Ir3SeSTe4 [Cm] by HSEsol (remark: doubtful: it includes the strain energy of another functional's geometry) => formation energy referenced to the C2/m phases of Ir3Se2Te4 and Ir3S2Te4 0.879 meV atom⁻¹